DFT results

r²SCAN+rVV10 run on monoclinic (P21/c) ZrO2 with Bi on 6.25% of the cation sites and compensating vacancies on 1.56% of the O sites, stress-free, one quasi-random Zr30Bi2O63 cell finished: ECN of Bi = 6.0, average length of bonds to Bi = 2.292 angstrom, ECN of Zr = 6.7, average length of bonds to Zr = 2.143 angstrom, ECN of O = 3.4, average length of bonds to O = 2.148 angstrom
r²SCAN+rVV10 run on O-deficient, Bi-doped monoclinic Hf0.5Zr0.5O2 (P21/c), 12.5% of cation sites holding Bi and 3.12% of O sites empty for charge neutrality, unstressed, disorder represented by a single Hf14Zr14Bi4O62 quasirandom cell finished: ECN of Bi = 5.2, average length of bonds to Bi = 2.255 angstrom, ECN of Hf = 6.4, average length of bonds to Hf = 2.116 angstrom, ECN of Zr = 6.5, average length of bonds to Zr = 2.135 angstrom
r²SCAN+rVV10 run on Bi-doped antipolar orthorhombic Pbca Hf0.5Zr0.5O2 with 18.8% Bi on the cation sites and 4.69% charge-compensating O vacancies on the O sites, unstressed, disorder represented by a single Hf13Zr13Bi6O61 quasirandom cell finished: ECN of Bi = 5.4, average length of bonds to Bi = 2.282 angstrom, ECN of Hf = 6.5, average length of bonds to Hf = 2.128 angstrom, ECN of Zr = 6.5, average length of bonds to Zr = 2.145 angstrom
r²SCAN+rVV10 run on HfO2 in the orthorhombic Pbcn structure with 12.5% Bi on the cation sublattice and 3.12% charge-compensating vacancies on the O sublattice, unstressed, disorder represented by a single Hf28Bi4O62 quasirandom cell finished: ECN of Bi = 5.1, average length of bonds to Bi = 2.267 angstrom, ECN of Hf = 5.7, average length of bonds to Hf = 2.078 angstrom, ECN of O = 2.8, average length of bonds to O = 2.090 angstrom